At the optB88-vdW level, neutral V_Rh (11-fold site) in SrRh₆SbAs₃ (space group P6̄m2) (supercell of 33 atoms) shows a density of states within about 0.4 eV of the Fermi level of 0.510 states/eV per atom.